DFT results

| Compound | Space group | Case | Method | Remark | Result |
|---|---|---|---|---|---|
| amorphous InGaZnO$_{4}$ surface with OH at an areal density of 6.9 nm⁻² | - | surface Ga atom (bonded to 3 O, and to O of the adsorbate; 1.5 Å below the adsorbate-free surface's top heavy atom) beside the adsorbed product of the step O-SnBr3* + H2O → O-SnBr2(OH)* + HBr (earlier: SnBr4 binds at O-H and loses Br as HBr), surface concentration Γ = 0.86 nm⁻² | r2SCAN ΔSCF on r2SCAN+rVV10 geometries | its lab check passed, but had no case like this; one small patch, and a learned potential made the glass; the surface is metastable, as it has a lower form; its calibration, in a metal, may not carry over; the product may have lower forms | Ga 2p3/2 core ionization energy (relative to the vacuum level of the surface with no adsorbate, calibrated using one experimental peak) 1122.52 eV |
| orthorhombic hafnia | Pca2$_{1}$ | complex formed by H in an interstitial position and a Ti substitutional on Hf, charge -3, spin 1, about C1 symmetry, nucleus: Hf with 7 O at 2.05 to 2.22 Å, 3.46 Å from the atom with the most spin | HSE06 | hardly checked against measurements for such a metal; the electron may be partly the host's own; the isotropic part lacks core polarization | principal component of A(¹⁷⁷Hf) with the smallest absolute value 4.28 MHz; hafnium-177 hyperfine interaction tensor eigenvalue with the middle absolute value 4.62 MHz; principal component of A(¹⁷⁷Hf) with the largest absolute value 4.78 MHz |
| amorphous In-Ga-Zn-O (In:Ga:Zn = 5:1:6) | - | O atom (bonded to 2 In and 1 Ga; 3.83 Å from the defect) at an O vacancy holding one H (charge -1; as H on metal; the missing O was bonded to 2 In and 2 Zn; nearest metals Zn at 2.0 Å, In at 2.0 Å, Zn at 2.2 Å, In at 2.4 Å and Zn at 3.1 Å) | r²SCAN | not checked against measurements; a learned potential made the glass; it may ionize in a larger cell; metals trap two of the electrons, and in HSE06 such forms are almost never as stable as charge +1; without the cell's charged background, about 0.2 eV higher per unit of positive charge; with the core hole its sign may differ | O 1s BE shift (initial state only) vs. mean O BE of the defect-free film 0.12 eV; O 1s binding energy shift without final-state effects, relative to the same atom in the absence of the defect 0.03 eV |
| Zn at the bcc W Σ5 (310)[001] symmetric tilt GB | - | 1 solute atom per 0.79 nm² | RPBE | only its sign in r2SCAN was checked against measurements | change in Griffith work of interfacial separation per solute atom (Rice-Wang, negative if embrittling), solute at the energetically preferred site on either fracture surface -1.88 eV |
| zero-bias MIM junction of FE HfO$_{2}$(001) (Pca2_1) with Mo(110) on both sides | - | thickness 10 cation planes, electrode bcc Mo matched to the film lattice, ideal abrupt monodomain model, polarization measured from the cubic fluorite reference, numbering starts at the interface that P points away from | r2SCAN+rVV10 | not checked against measurements | layer-resolved density of states at E$_{F}$ for cation layer 7 4.6e-05 per eV per cation; layer-resolved density of states at E$_{F}$ for cation layer 8 0.00068 per eV per cation; layer-resolved density of states at E$_{F}$ for cation layer 9 0.0079 per eV per cation; layer-resolved density of states at E$_{F}$ for cation layer 10 0.19 per eV per cation |
| beta-silicon nitride | - | Ga substitutional on Si, neutral defect, S = 1/2, directionally averaged | r2SCAN + T-matrix and Boltzmann transport | this method missed its lab check; leaves out scattering by the defect's spin or reorientation; may not be converged in the phonon mesh; this method makes the pure crystal's conductivity far too high; a defect's relative effect may be much too large; sensitive to a small gap between the defect's levels | concentration of defects at which the phonon thermal conductivity at 300 K falls by 10% 3.6e+18 per cm³; concentration of defects at which the phonon thermal conductivity at 300 K falls by 50% 5.3e+19 per cm³ |
| interstitial La in amorphous Si$_{4}$O$_{5}$N$_{2}$ | - | q = 0, average of the lowest-energy sites of the cells | PBEsol on r2SCAN geometries | not checked against measurements; a learned potential made the glass | incorporation energy with respect to bulk La -1.21 eV; solution energy with a gas-phase La atom as reference -5.95 eV |
| C-type lanthana | - | W substitutional on La, 24d site, 6-fold O coordination, mean distance 2.45 Å | DD-RSH-CAM | spin-orbit coupling matters here, and is left out; less sure for a partly filled d or f shell; r2SCAN misplaces the host's 4f levels; the host's gap may be too wide | (1−/0) defect level above the top of the valence band 5.28 eV; (1−/0) defect level below the bottom of the conduction band 0.94 eV; (2−/1−) defect level above the top of the valence band 5.67 eV; (2−/1−) defect level below the bottom of the conduction band 0.55 eV |
| O(2×2)/Ru(0001) surface with hcp-site O at 1/4 ML coverage | - | C atom (bonded to 3 H and C; one of 2 alike) of intact adsorbed Hf(MeCp)2Me(OMe), surface concentration Γ = 0.57 nm⁻² | RPBE ΔSCF on r2SCAN+rVV10 geometries | not checked against measurements; at best metastable, as a reacted form is lower | core-level C 1s binding-energy shift (relative to C bonded to 3 H and C in gaseous Hf(MeCp)2Me(OMe), after adding the adsorbate-free surface's work function) -0.95 eV |
| Mg-doped 4H-SiC (P6₃mc, 1.56% of Si sites substituted, 7.6×10²⁰ cm⁻³) | - | neutral dopant in a periodic supercell, quasi-cubic site with 4 C neighbors, undoped r2SCAN lattice parameters, 3m site symmetry, without SOC | HSE06 on r2SCAN geometries | not checked against measurements; another form is close in energy, and other methods may prefer it | theoretical mean energy of the second-lowest minority-spin impurity band in the gap above the valence band edge 0.78 eV; theoretical bottom of the second-lowest minority-spin impurity band in the gap above the valence band edge 0.64 eV; theoretical upper edge of the second-lowest minority-channel impurity band within the gap, above the valence-band edge 0.91 eV; filled fraction of the second-lowest in-gap impurity band (minority spin) 3 %; Mg share of the second-lowest minority-spin impurity band in the gap 5 %; weight of the second-lowest minority-spin in-gap impurity band on the atoms neighboring Mg 44 % |
| silicon | - | complex formed by a native Si interstitial and substitutional Zn, total magnetization (μB): 0 for q = +2, 1 for q = +1 | DD-r2SCAN | it has rearranged away from the named sites | (1+/2+) defect level above the top of the valence band 0.26 eV; (1+/2+) defect level below the bottom of the conduction band 0.89 eV |
| the reaction Sc(MeCp)3* → Sc(cyclo[C(CH2)CHCHCHCH])(MeCp)2* + H* on Al/Sc-terminated Al3Sc(111) precovered with 3.4 C2H5 per nm² | - | 2.03 nm² cell | harmonic transition-state theory on optB88-vdW//rev-vdW-DF2 | the same calculation in rev-vdW-DF2 missed its lab check on clean surfaces' barriers; the surface itself rearranges; the layer rearranges into a higher form than its reference, and a lower one may exist; may be too fast, as any rise to the separated fragments isn't counted | log₁₀ of the forward rate constant k$_{f}$ (s⁻¹) at 200 °C 2.6; log₁₀ of the forward rate constant k$_{f}$ (s⁻¹) at 300 °C 4.3; log₁₀ of the forward rate constant k$_{f}$ (s⁻¹) at 400 °C 5.5 |
| m-zirconium dioxide | - | complex formed by a Ta substitutional on Zr and a Ga substitutional on Zr, charge +1, spin 1/2, about C1 symmetry, nucleus: Zr with 7 O at 2.04 to 2.30 Å, 2.3 Å from the atom with the most spin | HSE06 | a lower, rearranged state exists | C$_{Q}$(⁹¹Zr) -30.3 MHz; EFG asymmetry (V$_{xx}$ − V$_{yy}$)/V$_{zz}$ 0.83; site spin magnetisation (Voronoi-cell integration) -0.010 electrons; l = 0 projected spin population in the atom's PAW sphere -0.002 electrons; PAW-sphere p spin population of the atom -0.001 electrons; integrated d spin density inside the atomic PAW sphere -0.007 electrons |
| a single Ag adatom at a B step (with a triangular microfacet) of Pt(111) | - | - | transition-state theory on RPBE with PBEsol's prefactor | the same calculation in r2SCAN+rVV10 missed its lab check on barriers; the program warned about an electronic state; only a scale, as the barrier is under 3 kT | terrace hopping rate per path at 100 °C 9.4e+10 s⁻¹; terrace hopping rate per path at 250 °C 2.1e+11 s⁻¹; terrace hopping rate per path at 400 °C 3.2e+11 s⁻¹ |
| SiO$_{2}$ on Si$_{0.75}$Ge$_{0.25}$(001) with the in-plane lattice parameter of the Si$_{0.75}$Ge$_{0.25}$ fixed to that of Si | - | Si dangling bond (backed by two Si and one Ge, a model of the Pb1 centre) with added O near the interface, located in Si$_{0.75}$Ge$_{0.25}$, interface 1 at a distance of 1.0 Å | HSE06 | one site in one model; the site was built around H, so may be tight; a lower structure may be missing; the passivant also bonds to other atoms; not checked against measurements | dissociation energy for release of a free O atom, defect charge q = -1 in both initial and final states 6.99 eV; binding energy relative to an isolated O atom with the Fermi level at the conduction band minimum of Si$_{0.75}$Ge$_{0.25}$ (positive = bound) 6.99 eV |
| bare Ag(100) following fluorine adsorption, 12.0 × 10¹⁴ cm⁻² F added | - | simulation cell with a 1.33 nm² cross-section parallel to the surface | rev-vdW-DF2//r2SCAN+rVV10 | a rebuilt layer, which a real surface needn't reach; r2SCAN+rVV10 missed its lab check on level shifts | work function 6.04 eV; work-function difference, modified minus unmodified surface 1.51 eV |